First-principles data

[r2SCAN-D4//ωB97X-D3(BJ)] RhCl3···Si2H6 precursor complex on the gas-phase silylation pathway to Rh(SiH3)Cl2 + SiH3Cl, S = 0 (remark: not checked against measurements; a ground state's spin is unsure): enthalpy minus the summed enthalpies of the isolated reactants, all at 298 K = -115.2 kJ mol⁻¹
[rev-vdW-DF2] clean Si(111)-2×2 with adatoms, band of the symmetric Si-H stretch of SiH3 bonded to Si (one mode per cell) at the reacting site after the step SiH4(g) → SiH3* + H* (at an adatom and the nearest rest atom (bare Si and bare Si)), lateral cell size 1.5 nm² (remark: not checked against measurements; the product may have lower forms): out-of-plane IR intensity per cell = 18 km/mol